an O vacancy near the interface of amorphous Al2O3 on bixbyite In2O3(001), 4.8 Å into the bixbyite In2O3 from interface 2, at a site bonded to 4 In by r²SCAN (remark: one site in one model; not converged with the cell's size; the same calculation in HSE06 missed its lab check) => transition level above valence band of bixbyite In2O3 (+2/+1) 1.64 eV